DFT results

* Cu₃AlGa₂Te₆ (No. 157): LDA density of electronic states g(E) within roughly 0.4 eV on either side of the Fermi level 0.271 states/eV per atom
* NiPdGe₂O₈ (No. 44): r2SCAN (remark: doubtful: the average over energy may be far from the value at the Fermi level itself, and can even change the other way) density of electronic states g(E) within roughly 0.4 eV on either side of the Fermi level 0.212 states/eV per atom